First-principles data

Crystal  Space group  Case  Method  Remark  Result
(101) surface of α-cristobalite SiO2 with 4.9 Q³ silanols/nm²  -  band of the rock of CH3 bonded to C (the highest in wavenumber of 5 such; one mode per cell) at the reacting site after the step O-HfCl3* + tBuOH → O-HfCl2(OtBu)* + HCl (earlier: HfCl4 binds at O-H and loses Cl as HCl), in-plane cell area of 1.6 nm²  r2SCAN+rVV10  the product may have lower forms  relative contribution of the named vibration to the band 73 %
rutile GeO2  P42/mnm  As on Ge's site next to Si on Ge's site, charge 0, spin 1/2, about C2v symmetry, nucleus: Si with 6 O at 1.78 to 1.86 Å, part of the defect, 2.86 Å from the atom with the most spin  r2SCAN on HSE06 geometries  this charge is never the stable one  integrated spin magnetization in the atom's Voronoi volume 0.005 electrons
diamond cubic elemental silicon  -  N_i, q = -1  DFT-r2SCAN  rough, as an atom is too loosely held to be harmonic; its structure depends on the supercell's size  spring constant along the N–Si axis for each of the 2 nearest Si atoms 30.6 eV/Å²; N–Si stretching force constant for the 3rd to 4th nearest Si atoms 0.4 eV/Å²
hydroxylated monoclinic ZrO2(-111) surface (4.5 bridging OH/nm²)  -  Hf atom (in Cl2Hf; bonded to 2 Cl, and to 4 O of the surface) of the adsorbed product of the step O-H* + O-HfCl3* → (O)2HfCl2* + HCl (earlier: HfCl4 binds at O-H and loses Cl as HCl), coverage = 0.75/nm2  HSE06 ΔSCF on r2SCAN+rVV10 geometries  not checked against measurements; the product may have lower forms; less sure for a transition metal in a compound  hafnium 4f7/2 core-electron binding energy shift (ΔCEBE) from Hf bonded to 4 Cl in gaseous HfCl4 -3.84 eV
clean GaAs(110) under −3.0% biaxial strain  -  reaction AsH3(g) → AsH2* + H* (dissociative adsorption; AsH2 goes to the Ga atom and H to the As atom) at two bonded surface atoms (bare Ga and bare As), A = 1.27 nm² per surface cell  r2SCAN+rVV10  -  d(As–Ga) at the TS (bond formed) 2.60 Å; d(H–As) at the TS (bond formed) 1.86 Å; R(As-H) in the transition-state geometry, bond broken 2.04 Å; lower bound on the imaginary frequency of the transition state 617 cm^-1
clean monoclinic HfO2(001) slab  -  surface Hf atom (bonded to 4 O, and to N of the adsorbate; 1.0 Å below the adsorbate-free surface's top heavy atom) beside reacted SiH(NMe2)3 (split into C4H13N2Si (on Hf and O) and C2H6N (on Hf)), coverage = 0.95/nm2  r2SCAN ΔSCF on r2SCAN+rVV10 geometries  its lab check passed, but had no case like this; the surface is metastable, as it has a lower form; other products may be lower; less sure for a transition metal in a compound  ΔBE(Hf 4f7/2) vs. the substrate peak -0.24 eV; initial-state contribution to the substrate-referenced hafnium 4f7/2 binding-energy shift -0.26 eV; Hf 4f7/2 core-level shift from the substrate line (final-state part only) 0.02 eV
2H-aluminium nitride  -  Zn_Al-H_i pair, charge +1, spin 1/2, about Cs symmetry, nucleus: Al with 4 N at 1.86 to 1.94 Å, 1.94 Å from the atom with the most spin  DFT-HSE06  the isotropic part lacks core polarization  principal ²⁷Al hyperfine coupling of smallest magnitude -18.6 MHz; principal ²⁷Al hyperfine coupling of second-largest magnitude -22.2 MHz; largest-magnitude principal component of A(²⁷Al) -22.3 MHz
one Ta atom on free-standing pristine monolayer 1H-WSe2, at 4% biaxial tension  -  -  r2SCAN+rVV10  not checked against measurements; may not be converged  E_b for penetration through the sheet, from the most stable site 4.50 eV
the reaction SiFCH3* → CH3* + SiF* on Si/Ti-terminated Ti5Si3(0001)  -  -  rev-vdW-DF2  the program warned about an electronic state  length of the breaking C-Si bond in the transition state 3.60 Å; TS imaginary mode frequency with a frozen slab (absolute value) 55 cm^-1; transition-state net Bader charge of the adsorbate -1.12 e; ΔE_ZPE‡ for the forward reaction -0.09 eV
amorphous In-Zn oxide (In:Zn = 2:1)  -  O atom (bonded to 4 In; 2.93 Å from the defect) at an O vacancy holding two H (charge +2; as one H on metal and a hydroxyl; the missing O was bonded to 4 In; nearest metals In at 1.9 Å, In at 2.4 Å, In at 2.5 Å, In at 2.9 Å and Zn at 3.5 Å)  DFT-r2SCAN  not checked against measurements; a learned potential made the glass; without the cell's charged background, about 0.2 eV higher per unit of positive charge; with the core hole its sign may differ  initial-state oxygen 1s core-electron binding energy minus its mean value in the film without defects 0.47 eV; change in the atom's initial-state O 1s binding energy on introducing the defect 0.35 eV
the reaction Al(C2H5)3Cl* → Al(C2H5)3* + Cl* on Al-terminated Ni2Al3(10-11)  -  -  harmonic transition-state theory on RPBE//rev-vdW-DF2  no saddle, and the path may rise further; a reactant or product has no intact minimum  log10 of the rate constant of the forward reaction in s⁻¹ at 200 °C 10.6; log10 of the rate constant of the forward reaction in s⁻¹ at 300 °C 11.2; log10 of the rate constant of the forward reaction in s⁻¹ at 400 °C 11.7
gaseous La(iPr-fmd)3  -  name: tris(N,N'-diisopropylformamidinato)lanthanum  binary-encounter-Bethe (BEB) theory on Hartree-Fock orbitals with an ωB97M-V threshold  not checked against measurements  total electron impact ionisation cross-section at 50 eV 66.1 Å²; total electron impact ionisation cross-section at 70 eV 70.7 Å²; total electron impact ionisation cross-section at 100 eV 69.2 Å²; total electron impact ionisation cross-section at 200 eV 55.2 Å²; total electron impact ionisation cross-section at 500 eV 32.5 Å²; total electron impact ionisation cross-section at 1000 eV 19.7 Å²